Simulation summary

Q: What does GGA-PBEsol give for hexagonal CsScCl3 (space group P6_3/mmc)?
A: The density ρ is 3.42 g cm⁻³ and the DOS(EF) is 0.46 per eV per atom.

Task: estimate the r²SCAN result for hexagonal DyHgSn (space group P6_3/mmc).
Answer: density ρ 10.38 g cm⁻³ and DOS(EF) 0.119 per eV per atom

Task: estimate the r²SCAN result for cubic Li2RhSb (space group F-43m).
Answer: minimum plasma frequency over polarization directions 6.37 eV, flat-surface absorptance averaged over the solar spectrum 34 %, quasi-static Q_LSPR (−ε1/ε2) at 633 nm 0.32, R(633 nm) 47 %, visible light transmittance of a film 10 nm thick 44 % and reflectivity difference ΔR between polarisations at λ = 633 nm 0 points

Task: estimate the r2SCAN+D4 result for triclinic lithium tetrachloroiodate (space group P-1) (remark: without LO-TO splitting).
Answer: highest phonon wavenumber at q = 0 (without LO–TO splitting) 285 1/cm

Task: estimate the r2SCAN+rVV10 result for SrPbSn (space group P-3m1).
Answer: density ρ 6.84 g cm⁻³, E_hull (compound itself excluded from the hull) 44 meV/atom, cohesive energy Ec 3.39 eV/atom and DOS(EF) 0.07 per eV per atom

Q: What does r2SCAN+rVV10 give for trigonal Ta2CSe2 (space group P-3m1)?
A: The density ρ is 10.21 g cm⁻³, the E_hull (compound itself excluded from the hull) is -67 meV/atom, the cohesive energy Ec is 6.83 eV/atom and the DOS(EF) is 0.16 per eV per atom.

Task: estimate the r2SCAN+rVV10 result for hexagonal MnH3AsO6 (space group P6_3).
Answer: enthalpy of formation -1.39 eV/atom

Task: estimate the phonons at Γ and the response to a field (r2SCAN) result for trigonal SrAlGeH (space group P3m1) (temperature: 300, bands: hse06, carriers: holes, doping: 19).
Answer: DC dielectric constant specified in the AMSET settings 17.6 and effective polar phonon energy 30 meV